Calculated properties

When HfZrNi (Fmmm) is calculated with r2SCAN meta-GGA, the spectral width of the hyperbolic region is 0.00 eV, the chroma in the L*a*b* color space is 5, the lightness L* is 82, the CIELAB a* is 1, the b* color value (+ yellow, − blue) is 5 and the minimum principal-axis plasma energy ħω_p,min is 2.62 eV.
When Li5Hg2Bi5 (P4mm) is calculated with r2SCAN+rVV10, the spectral width of the hyperbolic region is 0.00 eV, the chroma in the L*a*b* color space is 1, the lightness L* is 87, the CIELAB a* is 0.00, the b* color value (+ yellow, − blue) is 1 and the minimum principal-axis plasma energy ħω_p,min is 2.13 eV.
We ran r2SCAN meta-GGA on CaMgGa (Pnma) and found that its spectral width of the hyperbolic region is 0.00 eV, its chroma in the L*a*b* color space is 5, its lightness L* is 83, its CIELAB a* is 2, its b* color value (+ yellow, − blue) is 4 and its minimum principal-axis plasma energy ħω_p,min is 3.11 eV.
We ran r2SCAN meta-GGA on YBiTe₂ (Cmcm) and found that its spectral width of the hyperbolic region is 0.00 eV, its chroma in the L*a*b* color space is 2, its lightness L* is 75, its CIELAB a* is 2, its b* color value (+ yellow, − blue) is 0.00 and its minimum principal-axis plasma energy ħω_p,min is 0.68 eV.
When BaCo₂P₂ (I4/mmm) is calculated with r2SCAN meta-GGA, the spectral width of the hyperbolic region is 0.00 eV, the chroma in the L*a*b* color space is 4, the lightness L* is 68, the CIELAB a* is 2, the b* color value (+ yellow, − blue) is 4 and the minimum principal-axis plasma energy ħω_p,min is 2.58 eV.
When SrPdHg2 (Cmcm) is calculated with r2SCAN meta-GGA, the spectral width of the hyperbolic region is 0.00 eV, the chroma in the L*a*b* color space is 8, the lightness L* is 83, the CIELAB a* is 0.00, the b* color value (+ yellow, − blue) is 8 and the minimum principal-axis plasma energy ħω_p,min is 3.84 eV.
When Y4NiCu3Si4 (Pmm2) is calculated with r2SCAN meta-GGA, the spectral width of the hyperbolic region is 0.00 eV, the chroma in the L*a*b* color space is 27, the lightness L* is 76, the CIELAB a* is 3, the b* color value (+ yellow, − blue) is 27 and the minimum principal-axis plasma energy ħω_p,min is 3.28 eV.
We ran r2SCAN meta-GGA on PdHg₄ (Im3̄m) and found that its spectral width of the hyperbolic region is 0.00 eV, its chroma in the L*a*b* color space is 12, its lightness L* is 83, its CIELAB a* is 3, its b* color value (+ yellow, − blue) is 12 and its minimum principal-axis plasma energy ħω_p,min is 4.11 eV.
We ran r2SCAN+rVV10 on SrPtBi (Pnma) and found that its spectral width of the hyperbolic region is 0.00 eV, its chroma in the L*a*b* color space is 2, its lightness L* is 71, its CIELAB a* is 1, its b* color value (+ yellow, − blue) is -1 and its minimum principal-axis plasma energy ħω_p,min is 2.51 eV.
We ran r2SCAN+rVV10 on Sc₆RhTe₂ (P6̄2m) and found that its spectral width of the hyperbolic region is 0.00 eV, its chroma in the L*a*b* color space is 10, its lightness L* is 73, its CIELAB a* is 6, its b* color value (+ yellow, − blue) is 8 and its minimum principal-axis plasma energy ħω_p,min is 1.50 eV.
When L10 PtZn is calculated with r2SCAN+rVV10, the spectral width of the hyperbolic region is 0.00 eV, the chroma in the L*a*b* color space is 5, the lightness L* is 80, the CIELAB a* is 0.00, the b* color value (+ yellow, − blue) is 5 and the minimum principal-axis plasma energy ħω_p,min is 6.87 eV.
We ran r2SCAN meta-GGA on Th₄Be₃C₅ (Pmm2) and found that its spectral width of the hyperbolic region is 0.00 eV, its chroma in the L*a*b* color space is 8, its lightness L* is 69, its CIELAB a* is 2, its b* color value (+ yellow, − blue) is 8 and its minimum principal-axis plasma energy ħω_p,min is 1.51 eV.
We ran r2SCAN meta-GGA on LiZrPt₂ (Fm3̄m) and found that its spectral width of the hyperbolic region is 0.00 eV, its chroma in the L*a*b* color space is 15, its lightness L* is 74, its CIELAB a* is 10, its b* color value (+ yellow, − blue) is 10 and its minimum principal-axis plasma energy ħω_p,min is 7.20 eV.
When Ba₅Ca₃Nb₉O₂₇ (Cmm2) is calculated with r2SCAN meta-GGA, the spectral width of the hyperbolic region is 0.00 eV, the minimum principal-axis plasma energy ħω_p,min is 3.28 eV, the middle principal plasma frequency normalised by the highest is 0.98 and the avg. imaginary dielectric constant from band-to-band transitions (800–2500 nm) is 1.6.
When SnSbTe (P3̄m1) is calculated with r2SCAN meta-GGA, the spectral width of the hyperbolic region is 0.00 eV, the chroma in the L*a*b* color space is 2, the lightness L* is 80, the CIELAB a* is -1, the b* color value (+ yellow, − blue) is -2 and the flat-surface absorptance averaged over the solar spectrum is 45 %.
When Li2PdCd (Fm-3m) is calculated with r2SCAN meta-GGA, the spectral width of the hyperbolic region is 0.00 eV, the chroma in the L*a*b* color space is 15, the lightness L* is 90, the CIELAB a* is 5, the b* color value (+ yellow, − blue) is 14 and the minimum principal-axis plasma energy ħω_p,min is 7.52 eV.
We ran r2SCAN meta-GGA on HfBe₂ (P6/mmm) and found that its spectral width of the hyperbolic region is 0.00 eV, its chroma in the L*a*b* color space is 19, its lightness L* is 79, its CIELAB a* is 0.00, its b* color value (+ yellow, − blue) is 19 and its minimum principal-axis plasma energy ħω_p,min is 5.11 eV.
When MgAuGa₄ (I4/mcm) is calculated with r2SCAN meta-GGA, the spectral width of the hyperbolic region is 0.00 eV, the chroma in the L*a*b* color space is 1, the lightness L* is 88, the CIELAB a* is 0.00, the b* color value (+ yellow, − blue) is -1 and the minimum principal-axis plasma energy ħω_p,min is 3.80 eV.
When IrAlSi (F4̄3m) is calculated with r2SCAN meta-GGA, the spectral width of the hyperbolic region is 0.00 eV, the chroma in the L*a*b* color space is 21, the lightness L* is 78, the CIELAB a* is 18, the b* color value (+ yellow, − blue) is 10 and the minimum principal-axis plasma energy ħω_p,min is 7.52 eV.
When Rh₂InSn₂ (P3̄m1) is calculated with r2SCAN meta-GGA, the spectral width of the hyperbolic region is 0.00 eV, the chroma in the L*a*b* color space is 3, the lightness L* is 76, the CIELAB a* is 1, the b* color value (+ yellow, − blue) is 2 and the minimum principal-axis plasma energy ħω_p,min is 3.59 eV.
We ran r2SCAN meta-GGA on Mg₆Pd (I4/mmm) and found that its spectral width of the hyperbolic region is 0.00 eV, its chroma in the L*a*b* color space is 2, its lightness L* is 95, its CIELAB a* is -1, its b* color value (+ yellow, − blue) is 2 and its minimum principal-axis plasma energy ħω_p,min is 6.89 eV.
We ran r2SCAN meta-GGA on ZrIn₃SiTe (P4/nmm) and found that its spectral width of the hyperbolic region is 0.00 eV, its chroma in the L*a*b* color space is 6, its lightness L* is 88, its CIELAB a* is -1, its b* color value (+ yellow, − blue) is 6 and its minimum principal-axis plasma energy ħω_p,min is 2.16 eV.
We ran r2SCAN+rVV10 on 1T-NbTe₂ and found that its spectral width of the hyperbolic region is 0.00 eV, its chroma in the L*a*b* color space is 5, its lightness L* is 66, its CIELAB a* is 4, its b* color value (+ yellow, − blue) is 2 and its minimum principal-axis plasma energy ħω_p,min is 2.48 eV.
When NbSeS (Cm) is calculated with r2SCAN meta-GGA, the spectral width of the hyperbolic region is 0.13 eV, the chroma in the L*a*b* color space is 23, the lightness L* is 70, the CIELAB a* is 0.00, the b* color value (+ yellow, − blue) is 23 and the minimum principal-axis plasma energy ħω_p,min is 0.64 eV.
When Pd₄PtZnSe (P4/mmm) is calculated with r2SCAN meta-GGA, the spectral width of the hyperbolic region is 0.00 eV, the chroma in the L*a*b* color space is 5, the lightness L* is 83, the CIELAB a* is 3, the b* color value (+ yellow, − blue) is 3 and the minimum principal-axis plasma energy ħω_p,min is 2.41 eV.
When CaMgIn (Pnma) is calculated with r2SCAN meta-GGA, the spectral width of the hyperbolic region is 0.00 eV, the chroma in the L*a*b* color space is 4, the lightness L* is 83, the CIELAB a* is 2, the b* color value (+ yellow, − blue) is 4 and the minimum principal-axis plasma energy ħω_p,min is 3.21 eV.
We ran r2SCAN meta-GGA on LiRuIn₂ (Fm3̄m) and found that its spectral width of the hyperbolic region is 0.00 eV, its chroma in the L*a*b* color space is 4, its lightness L* is 78, its CIELAB a* is 4, its b* color value (+ yellow, − blue) is 2 and its minimum principal-axis plasma energy ħω_p,min is 6.08 eV.
When BaCu (P6₃/mmc) is calculated with r2SCAN meta-GGA, the spectral width of the hyperbolic region is 0.00 eV, the chroma in the L*a*b* color space is 17, the lightness L* is 79, the CIELAB a* is 5, the b* color value (+ yellow, − blue) is 16 and the minimum principal-axis plasma energy ħω_p,min is 2.72 eV.
We ran r2SCAN meta-GGA on CaCu3Zn2 (Cmmm) and found that its spectral width of the hyperbolic region is 0.00 eV, its chroma in the L*a*b* color space is 18, its lightness L* is 91, its CIELAB a* is -1, its b* color value (+ yellow, − blue) is 18 and its minimum principal-axis plasma energy ħω_p,min is 6.27 eV.
When ScZr3S6 (C2/m) is calculated with r2SCAN meta-GGA, the spectral width of the hyperbolic region is 0.30 eV, the chroma in the L*a*b* color space is 7, the lightness L* is 50, the CIELAB a* is -5, the b* color value (+ yellow, − blue) is -5 and the minimum principal-axis plasma energy ħω_p,min is 2.98 eV.
We ran r2SCAN meta-GGA on Th7Ru3 (P63mc) and found that its spectral width of the hyperbolic region is 0.00 eV, its chroma in the L*a*b* color space is 5, its lightness L* is 85, its CIELAB a* is 0.00, its b* color value (+ yellow, − blue) is 5 and its minimum principal-axis plasma energy ħω_p,min is 1.80 eV.
When Zr2Cu (I4/mmm) is calculated with r2SCAN meta-GGA, the spectral width of the hyperbolic region is 0.00 eV, the chroma in the L*a*b* color space is 6, the lightness L* is 81, the CIELAB a* is -3, the b* color value (+ yellow, − blue) is -5 and the minimum principal-axis plasma energy ħω_p,min is 3.49 eV.